Calculated properties

## RuIrSi4 [R-3m, No. 166], under biaxial strain of -0.5% in the (0001) plane
PBE results
out-of-plane strain normal to (0001): 0.860 %

## Ti3Ta3C4Si2 [P3m1, No. 156], under biaxial strain of +1.6% in the (0001) plane
PBE results
out-of-plane strain normal to (0001): -1.364 %

## Ni2AsBi [P-6m2, No. 187], under biaxial strain of -1.5% in the (0001) plane
PBEsol results
out-of-plane strain normal to (0001): 2.365 %

## hcp Co [P63/mmc, No. 194], under biaxial strain of -0.8% in the (0001) plane
PBEsol results
out-of-plane strain normal to (0001): 0.470 %

## MoReS2Se2 [P-6m2, No. 187], under biaxial strain of +0.5% in the (0001) plane
r2SCAN+D3(BJ) results
out-of-plane strain normal to (0001): -0.475 %

## Ti3Ta3Ru4Cu2 [P-3m1, No. 164], under biaxial strain of +2.4% in the (0001) plane
r2SCAN results
out-of-plane strain normal to (0001): -2.054 %

## GaAl3O6 [R-3], +1% biaxial strain in the (0001) plane
PBEsol results
out-of-plane strain normal to (0001): -0.497 %

## WMoSe2Te2 [P3m1], -2% biaxial strain in the (0001) plane
rev-vdW-DF2 results
out-of-plane strain normal to (0001): 0.989 %

## Hf4AlN3 [P63/mmc], +1.5% biaxial strain in the (0001) plane
PBE results
out-of-plane strain normal to (0001): -1.073 %

## InGa3Se3S [P3m1], +2.25% biaxial strain in the (0001) plane
PBE+D3(BJ) results
out-of-plane strain normal to (0001): -1.534 %

## ZnSnO3 [R3c, No. 161], under biaxial strain of -1.2% in the (0001) plane
PBE results
out-of-plane strain normal to (0001): 1.121 %

## alpha-BiFeO3, under biaxial strain of +2.4% in the (0001) plane
PBEsol results
out-of-plane strain normal to (0001): -1.885 %

## RhCo4Ni2 [R3m, No. 160], under biaxial strain of +3% in the (0001) plane
PBE results
out-of-plane strain normal to (0001): -1.740 %

## Li2CoMn3O8 [R3m, No. 160], under biaxial strain of -0.5% in the (0001) plane
PBEsol results
out-of-plane strain normal to (0001): 0.411 %

## Al6P5As [P3m1, No. 156], under biaxial strain of +1% in the (0001) plane
PBEsol results
out-of-plane strain normal to (0001): -0.547 %

## NiBNP [P-6m2, No. 187], under biaxial strain of -1.2% in the (0001) plane
rev-vdW-DF2 results
out-of-plane strain normal to (0001): 1.165 %

## TaNbMo2Co12 [P-6m2, No. 187], under biaxial strain of +0.5% in the (0001) plane
PBE results
out-of-plane strain normal to (0001): -0.312 %

## AlBN2 [P3m1, No. 156], under biaxial strain of -1.5% in the (0001) plane
PBEsol results
out-of-plane strain normal to (0001): 0.526 %

## ordered W0.5Mo0.5N [P3m1, No. 156], under biaxial strain of +1.5% in the (0001) plane
LDA results
out-of-plane strain normal to (0001): -0.862 %

## CdGeSb2Se5 [P3m1, No. 156], under biaxial strain of +1% in the (0001) plane
rev-vdW-DF2 results
out-of-plane strain normal to (0001): -1.087 %

## In2Ga2P3As [R3m, No. 160], under biaxial strain of +1.5% in the (0001) plane
PBEsol results
out-of-plane strain normal to (0001): -0.760 %

## ordered Hf0.6Zr0.4N [R-3m, No. 166], under biaxial strain of -1.5% in the (0001) plane
PBEsol results
out-of-plane strain normal to (0001): 1.319 %

## ordered KCl0.5Br0.5 [R-3m, No. 166], under biaxial strain of +0.75% in the (0001) plane
PBEsol results
out-of-plane strain normal to (0001): -0.828 %

## CaGa2P2 [P63/mmc, No. 194], under biaxial strain of +2.4% in the (0001) plane
PBE results
out-of-plane strain normal to (0001): -1.202 %

## Ti3HfCN3 [R3m, No. 160], under biaxial strain of +2% in the (0001) plane
PBE results
out-of-plane strain normal to (0001): -1.200 %

## Ag2Ga [P-62m], -0.5% biaxial strain in the (0001) plane
PBE results
out-of-plane strain normal to (0001): 0.365 %

## Cd4ZnS3Se2 [R3m, No. 160], under biaxial strain of +1.6% in the (0001) plane
r2SCAN results
out-of-plane strain normal to (0001): -1.303 %

## W2Mo2S3Se5 [P3m1, No. 156], under biaxial strain of +1.5% in the (0001) plane
PBE+D3(BJ) results
out-of-plane strain normal to (0001): -0.547 %

## alpha-NiS, under biaxial strain of +2.4% in the (0001) plane
PBE results
out-of-plane strain normal to (0001): -2.001 %

## In3ScO6 [R3, No. 146], under biaxial strain of -3% in the (0001) plane
PBE results
out-of-plane strain normal to (0001): 3.096 %

## PbSiGe2 [P3m1, No. 156], under biaxial strain of +1.6% in the (0001) plane
PBE results
out-of-plane strain normal to (0001): -0.835 %

## In6GaSb7 [R3m, No. 160], under biaxial strain of -1.6% in the (0001) plane
PBE results
out-of-plane strain normal to (0001): 0.906 %